DFT results

r2SCAN+rVV10 gives orthorhombic chromium trioxide(100) (space group Ama2) (outermost layer a half layer of CrO2, subsurface O, from the bulk band edges) a conduction band minimum below the vacuum level of 6.5 eV.

HSE06 gives tetragonal rubidium tetrachlorocadmate(110) (space group I4/mmm) (outermost layer a half layer of Cl, subsurface Rb2CdCl2, from the bulk band edges) a conduction band minimum below the vacuum level of 3.4 eV.

HSE06 gives monoclinic KSbS2(001) (space group C2/c) (outermost layer S, subsurface KSb, from the bulk band edges) a conduction band minimum below the vacuum level of 2.9 eV.

r2SCAN predicts that monoclinic InPO4·2H2O(001) (space group P21/c) (outermost layer H (out of OH2), subsurface OH (out of OH2), O, O, P, InOH, O2H, O2H, InOH, P, O, O and OH2, from the bulk band edges) has a conduction band minimum below the vacuum level of 3.3 eV.

HSE06 predicts that trigonal barium borophosphate(11-20) (space group P3121) (outermost layer 2 O, subsurface BaP, 2 O and 2 B, from the bulk band edges) has a conduction band minimum below the vacuum level of 0.3 eV.

r2SCAN gives rhombohedral KTe3O6F(10-11) (space group R-3) (outermost layer O, subsurface Te2O2F, from the bulk band edges) a conduction band minimum below the vacuum level of 3.4 eV.

r2SCAN+U gives the (100) surface of Ba2CoMoO6 (space group Fm-3m) (ending in O over 2 Ba, from the bulk band edges) a conduction band minimum below the vacuum level of 1.4 eV.

HSE06 predicts that tetragonal CuHg2AlSe4(102) (space group I-4) (outermost layer Se, subsurface CuHg2AlSe2, from the bulk band edges) has a conduction band minimum below the vacuum level of 4.9 eV.

r2SCAN+rVV10 gives orthorhombic Ba5Sb4(100) (space group Cmce) (outermost layer Sb, subsurface 2 Ba, from the bulk band edges) a conduction band minimum below the vacuum level of 3.9 eV.

r2SCAN predicts that δ′-strontium metasilicate(10-2) (outermost layer O (out of SrO), subsurface Sr (out of SrO) and Si, from the bulk band edges) has a conduction band minimum below the vacuum level of 0.1 eV.

HSE06 predicts that tetragonal BeZnGe2As4(110) (space group I-4) (outermost layer BeGeAs2, subsurface As, from the bulk band edges) has a conduction band minimum below the vacuum level of 4.1 eV.

r2SCAN+U gives the (001) surface of Sr3NiScO6 (space group C2/c) (ending in half a plane of Ni over O, from the bulk band edges) a conduction band minimum below the vacuum level of 4.0 eV.

HSE06 gives L21 Fe2NbAl(110) (outermost layer Fe2NbAl, subsurface Fe2NbAl, from the bulk band edges) a conduction band minimum below the vacuum level of 3.7 eV.

r2SCAN predicts that monoclinic lanthanum zinc pentaborate(001) (space group P21/c) (outermost layer BO (out of BO2), subsurface O (out of BO2) and B, from the bulk band edges) has a conduction band minimum below the vacuum level of 1.9 eV.

r2SCAN gives trigonal SrRuTaO6(11-22) (space group P312) (outermost layer O, subsurface SrRuTaO4, from the bulk band edges) a conduction band minimum below the vacuum level of 4.9 eV.

r2SCAN+U predicts that the (021) surface of SrV2O5 (space group Pmmn) (ending in O over O and V, from the bulk band edges) has a conduction band minimum below the vacuum level of 4.0 eV.